First-principles data

Compound & Space group & Theory & Formation energy from the elements [eV per atom] \\
\hline
rhombohedral K$_{2}$Y$_{3}$BO$_{4}$N$_{2}$ & R$\bar{3}$m, rhombohedral & r²SCAN0 & -2.55 \\
cubic NaCaP & F$\bar{4}$3m, cubic & r2SCAN meta-GGA & -1.00 \\
monoclinic HgCd(OH)$_{2}$F$_{2}$ & P2$_{1}$, monoclinic & HSE06+D3 & -1.34 \\
WMo2S14 & P312 & HSE06+D3 & -0.46 \\
triclinic La$_{15}$AuO$_{24}$ & P$\bar{1}$, triclinic & r2SCAN meta-GGA & -3.45 \\
Zn11Fe6Sn6O32 & R32 & r²SCAN+U & -1.77 \\
tetragonal Li$_{2}$YAlO$_{4}$ & I$\bar{4}$2m, tetragonal & HSE06 hybrid DFT & -2.87 \\
hexagonal LiAgGa$_{2}$O$_{4}$ & P6$_{3}$/mmc, hexagonal & r2SCAN meta-GGA & -1.80 \\
Chevrel Mo$_{3}$Se$_{4}$ & - & r²SCAN+rVV10 & -0.59 \\
cubic Au$_{3}$TaTe$_{4}$ & P$\bar{4}$3m, cubic & r²SCAN+rVV10 & -0.19 \\
orthorhombic TaNbO$_{2}$NF$_{3}$ & Pnma, orthorhombic & r²SCAN+rVV10 & -2.87 \\
TiNb3Re2B4 & Amm2 & DFT-LDA & -0.76 \\
monoclinic Ag$_{5}$Pd$_{2}$In$_{5}$(SO$_{4}$)$_{12}$ & P2/m, monoclinic & HSE06 hybrid DFT & -1.28 \\
rhombohedral CsLaO$_{2}$ & R$\bar{3}$m, rhombohedral & r²SCAN+rVV10 & -2.87 \\
tetragonal Cr$_{4}$ReB$_{3}$ & I4/mcm, tetragonal & r2SCAN meta-GGA & -0.21 \\
hexagonal BeZn$_{3}$ & P6$_{3}$/mmc, hexagonal & r²SCAN+rVV10 & 0.11 \\
Hf7Ti2Ge2N8 & P-6m2 & r2SCAN meta-GGA & -1.65 \\
cubic Zn$_{15}$SnTe$_{16}$ & I$\bar{4}$3m, cubic & r²SCAN+rVV10 & -0.47 \\
rhombohedral CsHf$_{2}$Zr$_{2}$N$_{5}$ & R$\bar{3}$m, rhombohedral & r2SCAN meta-GGA & -1.65 \\
cubic Hf$_{2}$Co & Fd$\bar{3}$m, cubic & r2SCAN meta-GGA & -0.19 \\
hexagonal CsTh$_{2}$Te$_{3}$ & P6$_{3}$/mmc, hexagonal & r2SCAN meta-GGA & -1.38 \\
LaY3N4 & Pmn21 & r2SCAN meta-GGA & -1.73 \\
monoclinic CaMoS$_{4}$ & C2/m, monoclinic & vdW-DF3-opt2 & -0.98 \\
monoclinic Hf$_{4}$Ta$_{2}$TlB$_{8}$Bi & C2/c, monoclinic & r2SCAN meta-GGA & -0.79 \\
trigonal HfHg & P$\bar{3}$m1, trigonal & r2SCAN meta-GGA & -0.05 \\
W2Te2SeS & P-1 & r²SCAN+rVV10 & -0.42 \\
hexagonal CsZr$_{28}$Se$_{30}$ & P$\bar{6}$, hexagonal & r2SCAN meta-GGA & -1.54 \\
HfTiC2 & R-3m & r2SCAN meta-GGA & -0.99 \\
trigonal WRe$_{2}$N & P3m1, trigonal & r2SCAN meta-GGA & -0.17 \\
Cs2CuP & Cmcm & r²SCAN+rVV10 & -0.42 \\
tetragonal La$_{8}$Ac$_{3}$Cr$_{4}$ThN$_{20}$ & P4, tetragonal & r2SCAN meta-GGA & -1.42 \\
monoclinic MgB$_{16}$N$_{16}$ & P2/m, monoclinic & r2SCAN meta-GGA & -1.31 \\